Calculated properties

We ran hybrid DFT (HSE06) on substitutional Al on the Te site (Al$_{Te}$) in alpha-O$_{2}$Te in P4$_{1}$2$_{1}$2 (each chemical potential set to the energy per atom of the pure element) (remark: not checked against measurements) and found that its energy of defect formation with the Fermi level at the gap centre is -4.51 eV, its stable charge state q at midgap E$_{F}$ is -1 e, its formation energy at the VBM for charge state -1 is -2.40 eV and its formation energy at the VBM for charge state -3 is 3.81 eV.